Simulation summary

Crystal & Case & Functional & Remark & Result \\
\hline
removal of one iodine atom from an isolated MoOClI molecule to leave MoOCl & - & CCSD(T)//ωB97X-D3(BJ) & not checked against measurements; some of this molecule's thresholds have a large triples correction & dissociation energy at 0 K 3.03 eV \\
gas-phase ligand exchange between MoF$_{5}$ and Si$_{2}$H$_{6}$ to form MoHF$_{4}$ and SiH$_{3}$SiH$_{2}$F & - & transition-state theory with Eckart tunneling on ωB97M-V//ωB97X-D3(BJ) (ωB97X-V for some structures) & not checked against measurements & decadic logarithm of the reaction rate constant in cm³ per molecule per second at 100 °C in the high-pressure limit -20.8; decadic logarithm of the reaction rate constant in cm³ per molecule per second at 200 °C in the high-pressure limit -19.4; decadic logarithm of the reaction rate constant in cm³ per molecule per second at 300 °C in the high-pressure limit -18.6; decadic logarithm of the reaction rate constant in cm³ per molecule per second at 400 °C in the high-pressure limit -17.9 \\
pristine Mo(110) & Al atom (bonded to 3 Cl, and to 2 Mo of the surface) of intact adsorbed AlCl3, coverage 0.89 × 10¹⁴ cm⁻² & RPBE ΔSCF on r²SCAN+rVV10 geometries & its lab check passed, but had no case like this; its calibration, in a metal, may not carry over; at best metastable, as a reacted form is lower & BE(Al 2p3/2) relative to the Fermi edge with single-line experimental calibration 73.66 eV \\
Si & W at an interstitial site, charge +1, spin 1/2, about C3v symmetry, nucleus: Si with 4 Si at 2.35 to 2.36 Å, 4.53 Å from the atom with the most spin, mean of 3 alike & HSE & sensitive to the k-mesh; the isotropic part lacks core polarization & ²⁹Si HFC A$_{xx}$ (principal value of smallest magnitude) -7.98 MHz; ²⁹Si hyperfine parameter A$_{2}$ (principal values ordered by magnitude) -8.01 MHz; silicon-29 hyperfine interaction along the principal axis of strongest coupling -9.31 MHz \\
bare Ru(0001) surface & reaction [C4H9S]* + MoO2Cl2 → Cl* + [C4H9S]MoO2Cl* at a full inhibitor layer of butanethiol (bound by BuSH → C4H9S* + ½ H2; 5.7 per nm²), less one molecule per cell,, A = 1.57 nm² per cell & optB88-vdW//r²SCAN+rVV10 & not checked against measurements; the separated products may be too high & reaction energy including product desorption, relative to the separated reactants 1.19 eV \\
amorphous form of InGaZnO$_{4}$ & O atom (bonded to 2 In and 1 Ga; 2.98 Å from the defect) at an O vacancy holding one H (charge +1; as H on metal; the missing O was bonded to 2 In and 1 Ga; nearest metals Ga at 1.8 Å, In at 2.2 Å, In at 3.0 Å, Ga at 3.7 Å and Ga at 3.7 Å) & r²SCAN & such values missed their lab check; a learned potential made the glass & nuclear quadrupole coupling constant C_Q of ¹⁷O 5.24 MHz; electric field gradient asymmetry parameter 0.39 \\
amorphous Si$_{3}$N$_{4}$ surface with 4.3 NH$_{2}$ nm⁻² and 4.3 NH nm⁻² & reaction [C8H17O3P]H* + MoCl5 → [C8H17O3P]MoCl4* + HCl at a full inhibitor layer of octylphosphonic acid (bound by OctPO3H2 + NH2* → PC8H18O3* + NH3; 4.3 per nm²), A = 1.16 nm² per cell & r²SCAN+rVV10 & not checked against measurements; a chelated product may be lower; its edge-sharing tetrahedra may be unusually reactive; one patch of a glass that a learned potential made; the slab has a lower form & reaction energy including product desorption, relative to the separated reactants 2.00 eV \\
pristine W(110) & ordered monolayer of the thiol C2H6S (R-SH → RS* + ½ H2, R = ethyl), areal density 4.04 nm⁻², 2-molecule supercell & rev-vdW-DF2 & not checked against measurements & monolayer formation energy per molecule from the uncoated substrate and the vapor (negative values favorable) -2.51 eV; grafting energy per unit area from the vapour onto the ungrafted surface (negative = favourable) -10.2 eV/nm²; bare-substrate work function 5.10 eV \\
amorphous organosilicate dielectric (SiCOH) averaging 0.33 methyl groups per silicon atom (simulated as Si$_{30}$C$_{10}$O$_{55}$H$_{30}$) & one triplet O2 molecule, at the migration bottleneck of one glass model, centred 1.83 Å from the nearest atom before gas insertion, tightest contact 2.46 Å from guest O to host H & r²SCAN+rVV10 & the glass is a bond-switching model; the search can miss sites where the gas takes an electron or reacts & jump distance 5.9 Å; max net atomic shift over the hop (glass atoms only) 0.1 Å; single-jump E$_{a}$ from the less stable side (coarser settings) 0.22 eV; migration energy E$_{m}$ for that individual jump from its deeper side, computed with coarser settings 0.22 eV \\
Sn-for-Ni substitution at the Σ5 (310)[001] symmetric tilt grain boundary in NiAl of CsCl type & 1 solute atom per 0.78 nm² & GGA-PBEsol & not checked against measurements & Rice-Wang strengthening energy per solute atom (positive = strengthening, negative = embrittling), solute in its most stable site on either fracture surface -2.71 eV \\
H-covered GaN(0001), with one Mg atom in the nearest like top site that isn't bonded to the site & reaction H* + H* → H2(g) (recombinative desorption) at two neighbouring top atoms (Ga-H and Ga-H), H on three top atoms in four, 1.05 nm² cell & RPBE//r²SCAN+rVV10 & r2SCAN+rVV10 missed its lab check on barriers; a higher saddle may lie on the way; other bonds change too; the saddle covers only a later part of the step; the surface rearranged as it relaxed & ΔE‡ 1.03 eV; reverse reaction barrier relative to the adsorbed product state 0.91 eV \\
the 180° domain wall on (10-10) in wurtzite Al0.926Mg0.037Ti0.037N & the zigzag inversion boundary IDB*, one random arrangement of 216 sites & LDA on r²SCAN+rVV10 geometries & not checked against measurements & γ$_{DW}$ 241 mJ/m²; average barrier to domain-wall displacement by one step with the wall constrained to stay planar 464 mJ/m² \\
bare TiN film surface, (100) orientation & reaction Si2Cl6 → SiCl3* + SiCl3* (dissociative adsorption; SiCl3 = trichlorosilyl), A = 1.16 nm² per surface cell & RPBE//r²SCAN+rVV10 & not checked against measurements & adsorption energy of the reactant before it reacts (negative values mean binding) -0.46 eV; product energy referenced to the separated reactants -0.45 eV; energy of reaction from isolated reactants to product, at the best site identified -1.27 eV \\
amorphous SiO$_{2}$ after drying, with 1.4 free OH/nm² and exposed, strained Si centers & Cl atom (in BCl2; bonded to B; one of 2 alike) of reacted BCl3 (split into BCl2 (on O) and Cl (on Si)), coverage 0.69 × 10¹⁴ cm⁻² & r²SCAN on r²SCAN+rVV10 geometries & one small patch, and a learned potential made the glass; the surface is metastable, as it has a lower form; other products may be lower & Q$_{Bader}$ of Cl (ground state) -0.70 e; q$_{Bader}$(Cl) with the core hole (hole charge included) 0.07 e; Bader electrons gained by the adsorbate upon core-hole creation (overestimates the charge transfer) 0.14; full span of initial-state Cl 2p3/2 XPS shifts within the set of like atoms (highest − lowest) 0.09 eV \\
an O vacancy near the interface of amorphous HfO2 on monolayer MoS2 & 1.1 Å into the amorphous HfO2 from interface 1, at a site bonded to 2 Hf & TASK & one site in one model; one charge is only metastable; the defect moves or rebonds away from this site; not converged with the cell's size; a lower structure may be missing; the same calculation in HSE06 missed its lab check & E$_{t}$ − E$_{V}$ (+2/0, ML MoS$_{2}$) 2.93 eV \\
gas-phase dissociative ionization e⁻ + PMe2(NHMe) → PMe(NHMe) + CH3⁺ + 2 e⁻ & - & B2GP-PLYP-D3(BJ)//ωB97X-D3(BJ) & not checked against measurements & thermodynamic threshold (T = 0 K) 12.61 eV \\